First-principles data

crystal, symmetry, case, method, remark, ¹⁷O CQ [MHz], local spin population from Voronoi analysis [electrons]
α-Al2O3, R-3c, "Ga on Al's site next to interstitial O, charge -1, spin 1/2, about C1 symmetry, nucleus: O with 4 Al at 1.83 to 1.99 Å, 2.18 Å from the atom with the most spin", r²SCAN on HSE06 geometries, this charge is never the stable one, 1.99, 0.043